First-principles data

[LAK on r2SCAN geometries] In-Ga-Zn oxide (amorphous, 1:2:1 metal atomic ratio), O atom (bonded to 2 In and 1 Ga at 1.81 to 2.12 Å), defect-free, quenched sample 7 (remark: such values missed their lab check; a learned potential made the glass): quadrupole coupling C_Q of ¹⁷O = 4.80 MHz